{"formula": "V10Ge6B", "sg": "P-31m", "xc": "DFT-r2SCAN", "saturation magnetization [T]": 0.020, "spin polarization at EF [%]": 17}
{"formula": "Ba5PtAs2O", "sg": "Cmc21", "xc": "r2SCAN+rVV10", "volume per atom [A^3/atom]": 32}
{"formula": "AlCdSbTe", "sg": "R3m, No. 160", "xc": "r2SCAN+rVV10", "conduction-band effective mass parallel to the ab plane [m₀]": 0.10, "effective electron mass in the c direction [m₀]": 0.13}
{"formula": "BrCuO2Ra2", "sg": "R-3m, No. 166", "xc": "r2SCAN+rVV10", "energy separation between the two highest valence bands [eV]": 0.00}
{"formula": "AgAu3Ga4Sr2", "sg": "P-4m2, No. 115", "xc": "DFT-r2SCAN", "shortest Au–Ga distance [Å]": 2.58, "shortest Ag–Ga distance [Å]": 2.62, "shortest Sr–Au distance [Å]": 3.41}
{"formula": "Ge2Ni3Sc", "sg": "P6/mmm, No. 191", "xc": "DFT-r2SCAN", "volume-normalised absorption cross-section of a small spherical particle in water over 400–700 nm [μm²/μm³]": 15, "volume-normalised absorption cross-section of a small spherical particle in water over 700–1350 nm [μm²/μm³]": 6.6}
{"formula": "CeFO4V", "sg": "C2/m, No. 12", "xc": "DFT-r2SCAN", "density of states effective mass for electrons [m₀]": 36, "300 K effective density of conduction-band states NC [cm^-3]": 5.5e+21, "spacing of the two lowest CBs [eV]": 0.00, "effective mass of a hole (m*h) [m₀]": 3.5, "hole DOS effective mass [m₀]": 4.6, "NV (300 K) [cm^-3]": 2.5e+20}
{"formula": "Mg3Pd4", "sg": "R-3, No. 148", "xc": "DFT-r2SCAN", "interband part of Im ε(ω) at a photon energy of 3 eV": 7.7, "interband part of Im ε(ω) at a photon energy of 5 eV": 4.5}
{"formula": "Au3Pt3Te8", "sg": "R-3m, No. 166", "xc": "r2SCAN+rVV10", "5d orbital population per Pt atom (occupied states)": 8.7, "mean energy of the filled platinum 5d states measured from the Fermi level [eV]": -4.28, "5d orbital population per Au atom (occupied states)": 9.5, "mean energy of the filled gold 5d states measured from the Fermi level [eV]": -4.83, "5s orbital population per Te atom (occupied states)": 1.9, "mean energy of the filled tellurium 5s states measured from the Fermi level [eV]": -12.13}
{"formula": "N3TaZr", "sg": "Pnma, No. 62", "xc": "DFT-r2SCAN", "incompressibility [GPa]": 265}
{"formula": "H6Na2RbRh", "sg": "P-3m1, No. 164", "xc": "r2SCAN shifted to the HSE06 gap", "direct absorption onset at α = 1 μm⁻¹ [eV]": 3.66, "calculated E_onset − Eg [eV]": 0.20, "direct absorption onset at α = 10 μm⁻¹ [eV]": 4.67, "optical absorption coefficient for vertical transitions at a wavelength of 589 nm [per μm]": 0.00, "maximum theoretical PV efficiency for a 0.5-micrometer-thick absorber (direct absorption only) [%]": 0.8}
{"formula": "AgLa6Rh4", "sg": "Cmcm, No. 63", "xc": "DFT-r2SCAN", "La 5d partial density of states at the Fermi level per eV per La atom": 0.62, "La 4f partial density of states at the Fermi level per eV per La atom": 0.060, "Rh 4d partial density of states at the Fermi level per eV per Rh atom": 0.11, "Ag 4d partial density of states at the Fermi level per eV per Ag atom": 0.027}
{"formula": "TlBiCoCl6", "sg": "P312", "xc": "r2SCAN+U+rVV10", "density of states effective mass for electrons [m₀]": 11, "300 K effective density of conduction-band states NC [cm^-3]": 9.6e+20, "CB1–CB2 separation within the CBM spin channel [eV]": 0.48, "energy of the opposite-spin conduction band minimum above the CBM [eV]": 0.88, "effective mass of a hole (m*h) [m₀]": 1.0, "hole DOS effective mass [m₀]": 1.0}
{"formula": "In2Sr4Zn", "sg": "R-3m, No. 166", "xc": "DFT-r2SCAN", "Zn magnetic moment [μB]": -0.07, "In magnetic moment [μB]": 0.27}
{"formula": "MnSnF4", "sg": "C2", "xc": "r2SCAN+U+rVV10", "rate of change of the band gap with pressure [meV/GPa]": -32.4, "calculated volume deformation potential of the band gap aV [eV]": 1.04, "calculated derivative of the smallest direct gap with respect to ln V [eV]": 1.46, "logarithmic volume derivative of the magnetic moment": 0.03, "bulk modulus of elasticity [GPa]": 32.0}
{"formula": "Ba2IrNZn", "sg": "P4/mmm, No. 123", "xc": "r2SCAN+rVV10", "VLT (10 nm film) [%]": 45, "width of the photon-energy range with hyperbolic dispersion [eV]": 0.00, "mean imaginary dielectric constant ε₂ due to interband transitions at wavelengths of 800 to 2500 nm": 24}
{"formula": "Y6MgZn", "sg": "I4/mmm", "xc": "DFT-r2SCAN", "volume per atom [A^3/atom]": 29}
{"formula": "Co6ZnP4", "sg": "P-6m2", "xc": "DFT-r2SCAN", "elastic constant C11 [GPa]": 360, "elastic constant C12 [GPa]": 151, "elastic constant C13 [GPa]": 158, "elastic constant C33 [GPa]": 319, "elastic constant C44 [GPa]": 63.4}
{"formula": "GaNi12Sb3", "sg": "P4/mmm, No. 123", "xc": "DFT-r2SCAN", "average Ni Bader charge [e]": -0.12, "average Ga Bader charge [e]": 0.43, "average Sb Bader charge [e]": 0.34}
{"formula": "AcAgCl6Fr2", "sg": "Fm-3m, No. 225", "xc": "r2SCAN+rVV10", "enthalpy of formation [eV atom⁻¹]": -2.2}
{"formula": "AlLa2Rh4Si3", "sg": "P-4m2, No. 115", "xc": "DFT-r2SCAN", "elastic constant C11 [GPa]": 193, "elastic constant C12 [GPa]": 126, "elastic constant C13 [GPa]": 119, "elastic constant C33 [GPa]": 191, "elastic constant C44 [GPa]": 60.8, "elastic constant C66 [GPa]": 43.8}
{"formula": "PdRu3Y2", "sg": "R-3m, No. 166", "xc": "DFT-HSE06", "calculated bandgap [eV]": 0.0}
{"formula": "BiLiYb", "sg": "Pnma, No. 62", "xc": "r2SCAN+rVV10", "interband part of Im ε(ω) at a photon energy of 3 eV": 21, "interband part of Im ε(ω) at a photon energy of 5 eV": 7.9}
{"formula": "ordered WTe0.5Se1.5", "sg": "Pm, No. 6", "xc": "r2SCAN+rVV10", "5d orbital population per W atom (occupied states)": 5.0, "mean energy of the filled tungsten 5d states measured from the Fermi level [eV]": -3.16, "5s orbital population per Te atom (occupied states)": 1.8, "mean energy of the filled tellurium 5s states measured from the Fermi level [eV]": -11.50, "5p orbital population per Te atom (occupied states)": 4.1, "mean energy of the filled tellurium 5p states measured from the Fermi level [eV]": -3.17}